Computed values

Ca₆Cr₂O (calcium chromium oxide) (space group #225) was studied in PBEsol (remark: not the ground state), where its volume equals 27.0 Å3/atom.